DFT results

La2Pd7PtAl6 (space group Pm) / DFT (r2SCAN) / mean separation ⟨d⟩ between platinum and its 4 closest neighbors 2.614 Å / mean separation ⟨d⟩ between palladium and its 4 closest neighbors 2.576 Å